{"formula": "LaYTa2O8", "sg": "#5", "case": "neutral H interstitial (H_i), calculated in a cell of 24 atoms", "xc": "LAK", "theoretical widest gap near the Fermi level [eV]": 4.369, "theoretical gap between filled and empty levels [eV]": 0.000}